* InAl3Sb4 (Amm2): DFT-PBE (remark: without LO-TO splitting) highest optical phonon frequency at Γ 315 cm⁻¹
* PbZnSeTe (P3m1): PET-OMAD-S (machine-learned potential) (remark: without LO-TO splitting) highest optical phonon frequency at Γ 202 cm⁻¹